Simulation summary

PdCu (R-3m) by RPA@r²SCAN => energy relative to the CsCl type structure 26.38 meV/atom